[HSE06] aluminium arsenide (AlAs), -3.6% strain along the [110] axis, no transverse cell relaxation: computed smallest direct gap = 2.884 eV; vs experiment: unstrained AlAs (F-43m): smallest direct gap = 2.9 eV (300 K)
[LDA] ordered Ga0.5Al0.5N [No. 166]: computed smallest direct gap = 2.892 eV
[LDA] antifluorite dipotassium selenide [No. 225]: computed smallest direct gap = 2.302 eV
[GW (G0W0@PBE)] zinc-blende beryllium telluride, under biaxial strain of +2.25% in the (001) plane, other dimensions fixed: computed smallest direct gap = 4.567 eV; vs experiment: unstrained BeTe (zinc blende, F-43m): smallest direct gap = 4.1 eV (300 K, optical reflection)